Simulation summary

DFT-r2SCAN run on Nb6Si (C2/m) finished: density = 7.97 g/cm³, energy relative to competing phases = 63 meV per atom, cohesive energy per atom = 6.40 eV/atom, DOS at EF = 0.98 per eV per atom
r²SCAN+U run on Fe2TiO4 (P2/c) finished: density = 4.74 g/cm³, energy relative to competing phases = 83 meV per atom; vs lab value: Fe2TiO4 (ulvospinel, inverse spinel, Fd-3m): density = 4.8 g/cm³ (approximate)
r²SCAN+rVV10 run on Nb2TaSe5 (#63) finished: density = 7.45 g/cm³, energy relative to competing phases = -3 meV per atom, cohesive energy per atom = 5.44 eV/atom, DOS at EF = 0.40 per eV per atom
DFT-r2SCAN run on ZrLa3N4 (#2) finished: density = 6.93 g/cm³, energy relative to competing phases = 32 meV per atom, cohesive energy per atom = 6.19 eV/atom, DOS at EF = 0.22 per eV per atom
r²SCAN+U run on NiZnCuO3 (#63) finished: density = 6.89 g/cm³, energy relative to competing phases = 117 meV per atom
DFT-r2SCAN run on Sc3B4C (#8) finished: density = 3.69 g/cm³, energy relative to competing phases = 48 meV per atom, cohesive energy per atom = 6.33 eV/atom, DOS at EF = 0.24 per eV per atom
r²SCAN+rVV10 run on MoAl2Se4 (#2), ISPIN = 1 finished: density = 4.78 g/cm³, cohesive energy per atom = 4.29 eV/atom
r²SCAN+U run on V3AuO6 (#36) finished: density = 6.71 g/cm³, energy relative to competing phases = 36 meV per atom, DOS at EF = 0.11 per eV per atom
r²SCAN-L run on Pd3Ba2Ge (#166) finished: density = 8.20 g/cm³, DOS at EF = 0.65 per eV per atom
DFT-r2SCAN run on HfFeMnN3 (#36) finished: density = 7.75 g/cm³, energy relative to competing phases = 35 meV per atom, cohesive energy per atom = 5.69 eV/atom
r²SCAN+rVV10 run on SnTiY2O6 (#11) finished: density = 5.25 g/cm³, energy relative to competing phases = 55 meV per atom, cohesive energy per atom = 6.71 eV/atom
DFT-r2SCAN run on AlMgLa2 (#225) finished: density = 4.67 g/cm³, energy relative to competing phases = 24 meV per atom, cohesive energy per atom = 3.56 eV/atom, DOS at EF = 0.74 per eV per atom
DFT-r2SCAN run on MoMnLiO4F (#15) finished: density = 3.68 g/cm³, energy relative to competing phases = 46 meV per atom, cohesive energy per atom = 5.20 eV/atom
DFT-r2SCAN run on BeSr2Ba2O5 (#2) finished: density = 5.46 g/cm³, energy relative to competing phases = 50 meV per atom, cohesive energy per atom = 5.43 eV/atom
r²SCAN+rVV10 run on TiY4Sb5 (#51) finished: density = 5.62 g/cm³, energy relative to competing phases = 142 meV per atom, cohesive energy per atom = 4.72 eV/atom, DOS at EF = 0.12 per eV per atom
r²SCAN+U run on KSr2Ni2O6 (P-1) finished: density = 4.99 g/cm³
DFT-r2SCAN run on Ac2Ni3O9 (I23) finished: density = 7.35 g/cm³, energy relative to competing phases = 25 meV per atom, cohesive energy per atom = 5.25 eV/atom
r²SCAN+rVV10 run on Mo4MnCoNiB7N7SeS7Br3Cl3 (#143) finished: density = 3.96 g/cm³, energy relative to competing phases = 23 meV per atom, cohesive energy per atom = 5.37 eV/atom
DFT-r2SCAN run on IrNiMoSi2 (#11) finished: density = 10.02 g/cm³, energy relative to competing phases = 58 meV per atom, cohesive energy per atom = 5.89 eV/atom, DOS at EF = 0.54 per eV per atom
DFT-r2SCAN run on AlIr(OH)6 (P21) finished: density = 5.34 g/cm³, energy relative to competing phases = 44 meV per atom, cohesive energy per atom = 4.37 eV/atom
r²SCAN+rVV10 run on Ni2Sb2Se5 (#164) finished: density = 6.35 g/cm³, energy relative to competing phases = 80 meV per atom, cohesive energy per atom = 3.47 eV/atom, DOS at EF = 0.03 per eV per atom
DFT-r2SCAN run on Ge2WO5 (#2) finished: density = 7.04 g/cm³, energy relative to competing phases = 83 meV per atom, cohesive energy per atom = 5.51 eV/atom
DFT-r2SCAN run on BiPbCs (#20) finished: density = 6.88 g/cm³, energy relative to competing phases = -49 meV per atom, cohesive energy per atom = 2.35 eV/atom
DFT-r2SCAN run on 2H-niobium diselenide finished: density = 5.86 g/cm³, energy relative to competing phases = -57 meV per atom, cohesive energy per atom = 4.84 eV/atom, DOS at EF = 0.26 per eV per atom; vs lab value: density = 6.3 g/cm³ (hexagonal, 298 K)